Task: estimate the r²SCAN with independent particles and G0W0's gap, at 589 nm result for K2MgCdBr6 (Pmn21) (gap: G0W0, wavelength: 589, thickness: 500).
Answer: index of refraction at λ = 589 nm (if hν is below the direct bandgap) 1.76 and birefringence at 589 nm (if below the direct band gap) 0.005

Q: What does r²SCAN with independent particles and HSE06's gap, at 589 nm give for SrCu2O2 (#141) (gap: HSE06, wavelength: 589, thickness: 500)?
A: The index of refraction at λ = 589 nm (if hν is below the direct bandgap) is 2.35 and the birefringence at 589 nm (if below the direct band gap) is 0.078.